Calculated properties

At the r²SCAN level, an O atom (bonded to 4 Zn; 3.95 Å from the defect) at an O vacancy (charge 0; the missing O was bonded to 1 Ga and 3 Zn; nearest metals Ga at 1.4 Å, Zn at 2.0 Å, Zn at 2.4 Å, Zn at 2.5 Å and Ga at 3.4 Å) in amorphous Ga-Zn oxide (Ga:Zn = 1:2) (remark: not checked against measurements; a learned potential made the glass; includes a lasting rearrangement of the glass; with the core hole its sign may differ) shows an O 1s BE shift (initial state only) vs. mean O BE of the defect-free film of -0.47 eV and a change in the atom's initial-state O 1s binding energy on introducing the defect of -0.33 eV.

At the r²SCAN level, an O atom (neighbours Zn at 1.96 Å (which has 4 O), Zn at 1.97 Å (4 O), Zn at 2.04 Å (4 O), Zn at 2.05 Å (4 O)) in non-crystalline Ga-Zn oxide of metal composition Ga:Zn = 1:5 (quenched, defect-free, sample ID 6) (remark: not checked against measurements; a learned potential made the glass) shows an O 1s BE shift (initial state only) vs. mean O BE of the defect-free film of 0.54 eV.

At the r²SCAN level, an O atom (bonded to 2 In and 2 Zn; 3.95 Å from the defect) at interstitial H (charge -1; as H on metal; nearest metals Zn at 1.8 Å, In at 1.9 Å, In at 2.3 Å, Zn at 2.8 Å and Zn at 3.2 Å) in non-crystalline In-Zn oxide of metal composition In:Zn = 1:2 (remark: not checked against measurements; a learned potential made the glass; usually not the lowest form at this charge; includes a lasting rearrangement of the glass; without the cell's charged background, about 0.2 eV higher per unit of positive charge; with the core hole its sign may differ) shows an O 1s BE shift (initial state only) vs. mean O BE of the defect-free film of 0.26 eV and a change in the atom's initial-state O 1s binding energy on introducing the defect of -0.01 eV.

At the r²SCAN level, an O atom (bonded to 1 In, 1 Ga and 2 Zn; 3.93 Å from the defect) at interstitial H (charge -1; as H on metal; nearest metals In at 1.9 Å, In at 2.0 Å, Ga at 3.0 Å, Ga at 3.2 Å and In at 3.4 Å) in amorphous phase of In-Ga-Zn-O with 2:3:1 cation stoichiometry (remark: not checked against measurements; a learned potential made the glass; the structure isn't a minimum in HSE06; usually not the lowest form at this charge; without the cell's charged background, about 0.2 eV higher per unit of positive charge; with the core hole its sign may differ) shows an O 1s BE shift (initial state only) vs. mean O BE of the defect-free film of -0.36 eV and a change in the atom's initial-state O 1s binding energy on introducing the defect of -0.25 eV.